First-principles data

Calculations on tetragonal YNbO4 with r²SCAN yield an E_f of -3.52 eV atom⁻¹.
Calculations on Co2NiCu4 in P1 with GGA-PBEsol yield an E_f of 0.11 eV atom⁻¹.
With r2SCAN+D4, we obtain for In2Ga4PSb5 in P3m1 an E_f of -0.16 eV atom⁻¹.
Calculations on TaPd2In in P4/mmm with r²SCAN yield an E_f of -0.31 eV atom⁻¹.